Computed values

PrBe13 [Fm-3c]; r²SCAN; Im ε_inter at ħω = 0.5 eV: 56; Im ε_inter at ħω = 0.75 eV: 22; Im ε_inter at ħω = 1 eV: 19; Im ε_inter at ħω = 1.25 eV: 14; Im ε_inter at ħω = 1.5 eV: 13; Im ε_inter at ħω = 2 eV: 15
Ga9Ni2Ba [No. 191]; r²SCAN; electron occupation of the 5p subshell per barium atom: 5.9; DOS-weighted average of E − EF over occupied Ba 5p states: -14.38 eV; electron occupation of the 3d subshell per nickel atom: 8.8; DOS-weighted average of E − EF over occupied Ni 3d states: -2.98 eV; electron occupation of the 4s subshell per gallium atom: 1.2; DOS-weighted average of E − EF over occupied Ga 4s states: -6.52 eV
IrGa2BiO8 [No. 65], Mössbauer hyperfine parameters of 193Ir; r²SCAN; isomer shift at Ir nuclei with respect to a metallic Ir absorber: 0.05 mm/s
LiCaGe2 [Pnma]; r²SCAN; orbital-resolved DOS at EF for Ca 3d (eV⁻¹ per Ca atom): 0.37; orbital-resolved DOS at EF for Ge 4s (eV⁻¹ per Ge atom): 0.021; orbital-resolved DOS at EF for Ge 4p (eV⁻¹ per Ge atom): 0.41
C9H9NO4 [P-1]; HSE06; theoretical direct band gap: 3.57 eV; theoretical band gap including spin-orbit coupling: 3.55 eV
YMg5Cu2 [Immm]; r²SCAN; average Y Bader charge: 1.58 e; average Mg Bader charge: 1.10 e; average Cu Bader charge: -3.48 e
BiMn2O6As [No. 62]; r2SCAN+U; single-crystal elastic constant C11: 104 GPa; single-crystal elastic constant C12: 49.8 GPa; single-crystal elastic constant C13: 65.5 GPa; single-crystal elastic constant C22: 208 GPa; single-crystal elastic constant C23: 70.3 GPa; single-crystal elastic constant C33: 161 GPa
Ag6MgSc5 [No. 71]; r²SCAN; plasma frequency ωp: 4.17 eV; Fermi-surface rms average of vF: 4.30 ×10⁵ m/s; product of electrical resistivity ρ and carrier mean free path λ: 12.9 ×10⁻¹⁶ Ω m²; ωp,min: 3.79 eV; Drude plasma energy (maximum over directions): 4.69 eV; ρ0λ along the best axis: 10.4 ×10⁻¹⁶ Ω m²
CaB2S3O13 [P21/m]; r2SCAN + SOC; spin-orbit-induced spin splitting in the valence band: 0.00 meV; valence-band linear Rashba/Dresselhaus spin-splitting coefficient: 0.00 eV Å; spin-splitting energy ΔE (CB): 0.00 meV; SOC-induced spin-splitting parameter α (conduction band): 0.00 eV Å
CuYBN [No. 129]; r²SCAN; ρλ product along the least favorable axis: 23.9 ×10⁻¹⁶ Ω m²
Ag2Mg3Y2 [No. 12]; r²SCAN; principal EFG component Vzz at the Y site: 1.88 ×10²¹ V/m²; yttrium electric field gradient (EFG) asymmetry parameter: 0.02; principal EFG component Vzz at the Ag site: -5.23 ×10²¹ V/m²; silver electric field gradient (EFG) asymmetry parameter: 0.81
CoTi5Sb3 [No. 193]; r²SCAN (remark: With all its spins parallel, the crystal lies 4.5 meV per spin above this order in r2SCAN, which is far less than in the model. So its spins don't follow the model, and none of these values can be relied on); T_MFA: 295 K
AuCaSi [No. 194]; r²SCAN; luminous transmittance of a 10 nm thick film: 40 %; hyperbolic spectral bandwidth Δ(ħω): 0.09 eV; mean interband ε″ (800–2500 nm): 16
Pd2Cu5Si [Pbam]; r²SCAN; theoretical VBM–CBM gap: 0.00 eV
Sc2PtP [Amm2]; r²SCAN; average Sc Bader charge: 1.67 e; average Pt Bader charge: -1.82 e; average P Bader charge: -1.52 e
SnIn2CdAs4 [No. 121]; GW (G0W0@HSE06); theoretical direct band gap: 0.38 eV; QP renormalization factor Z_VBM: 0.74; quasiparticle renormalization factor Z at the CBM: 0.76